Calculated properties

With rev-vdW-DF2, we obtain for the dissociation of adsorbed CH3C(C)CHC(CH)CH3 into adsorbed CH3C(C)CHC(C)CH3 and H on Ru(0001) (remark: not checked against measurements) a reaction energy E_rxn, non-interacting separate adsorbates of -0.40 eV. Calculations on the reaction Hf(NMe2)4 → Hf(NMe2)3* + NMe2* (Hf(NMe2)4 = tetrakis(dimethylamido)hafnium) at a full inhibitor layer of trimethoxy(propyl)silane (bound by Si(nPr)(OMe)3 → SiC5H13O2* + CH2O* + ½ H2; 2.0 per nm²) on clean molybdenum (110) surface (1.54 nm² surface unit cell) with optB88-vdW//r2SCAN+rVV10 (remark: not checked against measurements; the inhibitors move aside, over an unknown barrier) yield an energy of the adsorbed products relative to the separated reactants of -0.28 eV.